Computed values

- gas-phase reaction LaCp2(SH) → LaCp2 + SH: r2SCAN-D4//PBE0-D3(BJ) (remark: not checked against measurements) BDE_298 385.4 kJ/mol
- gas-phase reaction V(iBu)Cl3 → VCl3 + iBu: ωB97M-V//PBE0-D3(BJ) (remark: unsure, as CCSD(T) disagrees) BDE_298 164.4 kJ/mol, ΔG (298 K, 1 bar) 105 kJ/mol, ΔG (500 K, 1 bar) 64 kJ/mol, ΔG (700 K, 1 bar) 23 kJ/mol
- gas-phase reaction Ag(dmae) → Ag + dmae, dmae: 2-dimethylaminoethoxo: ωB97M-V//PBE0-D3(BJ) (remark: not checked against measurements) BDE_298 223.5 kJ/mol, ΔG (298 K, 1 bar) 183 kJ/mol, ΔG (500 K, 1 bar) 155 kJ/mol, ΔG (700 K, 1 bar) 126 kJ/mol
- the gas-phase reaction BCl3(NH2Me) → BCl3 + MeNH2: CCSD(T)//PBE0-D3(BJ) BDE_298 127.8 kJ/mol